Computed values

crystal & space group & theory & result \\
\hline
AgCu5 & Pmmm & DFT-PBEsol & E_f 0.06 eV/atom \\
InLaS2 & R3m & DFT (r2SCAN) & m_e* 1.48 m_0 \\